r2SCAN+D3(BJ) gives AlBNP [R3m, #160] an average volume per atom of 11.3 Å³ per atom. PBE+U gives Sr3RuCrO7 [Amm2, #38] an average volume per atom of 13.3 Å³ per atom.